DFT results

compound, system, method, remark, result
"MeNH2 adsorbed on hydroxylated α-Al2O3(0001), with 15.3 bridging OH per nm²", "coverage 0.73 per nm², intact", r2SCAN+rVV10, not checked against measurements, binding energy to the surface (negative if bound) -0.57 eV
Me2NNH2 adsorbed on α-cristobalite SiO2(101) with 4.9 single silanols per nm², "molecular adsorbate, areal density 0.61 nm⁻²", HSE06-D3//r2SCAN+rVV10, the same calculation in r2SCAN+rVV10 missed its lab check, binding energy to the surface (negative if bound) -1.00 eV
"BMe3 adsorbed on Si(100)-(2×1), with one Cl on each dimer atom", "coverage 0.85 per nm², intact", HSE06-D3//r2SCAN+rVV10, not checked against measurements, binding energy to the surface (negative if bound) -0.29 eV
"H₂O₂ on fluorinated m-HfO₂(-111), surface F density 18.3 × 10¹⁴ cm⁻²", "molecular adsorbate, areal density 0.76 nm⁻²", RPBE-D3//r2SCAN+rVV10, "not checked against measurements; the surface is metastable, as it has a lower form; a bond of the surface opens", binding energy to the surface (negative if bound) -0.59 eV
SiH3I adsorbed on Si-terminated CoSi2(111), -, rev-vdW-DF2, this method missed its lab check, "ΔE_ads (negative for stable adsorption) -0.39 eV; ΔE_form with SiH₄, HI and H₂ gases as the energy reference -1.04 eV"
"atomic Cl adsorbed on fluorinated monoclinic ZrO2(-111), with 18.0 F per nm²", coverage of 0.75 nm⁻², rev-vdW-DF2//r2SCAN+rVV10, "not checked against measurements; the surface is metastable, as it has a lower form", binding energy to the surface (negative if bound) -0.39 eV; E_ads (vs. ½ Cl₂) 1.02 eV
NH₃(ad) on a Ru(0001) slab preloaded with 2.5 acac ligands per nm², "1.59 nm² cell, acac: acetylacetonate", RPBE//rev-vdW-DF2, the same calculation in rev-vdW-DF2 missed its lab check on clean surfaces, ΔE_ads (negative for stable adsorption) -0.82 eV
SiH₃OC(CH₃)(CHC(CH₃)(O)) on Mo(321), -, r2SCAN+rVV10//rev-vdW-DF2, "the same calculation in rev-vdW-DF2 missed its lab check; a lower, chelated state may have been missed; some starts fell apart, so it may be short-lived", "ΔE_ads (negative for stable adsorption) -4.79 eV; formation energy referenced to gas-phase CH₄, H₂O, SiH₄ and H₂ 1.05 eV"